DFT results

formula; case; theory; remark; isotropic ²⁷Al HFCC [MHz]; ²⁷Al dipolar hyperfine coupling b (A∥ = a_iso + 2b) [MHz]
alpha-Al2O3; Cl_O-Cl_O, charge +1, spin 1/2, about C1 symmetry, nucleus: Al with 3 O at 1.78 to 1.80 Å, part of the defect and with the most spin; PBEsol on HSE06 geometries; "this charge is never the stable one; the isotropic part lacks core polarization"; 1061; 32.3
w-AlN; Si_Al-N_i, charge -1, spin 1/2, about C1 symmetry, nucleus: Al with 4 N at 1.89 to 1.93 Å, 2.7 Å from the atom with the most spin; PBEsol on HSE06 geometries; "this charge is never the stable one; the isotropic part lacks core polarization"; 4.87; 5.67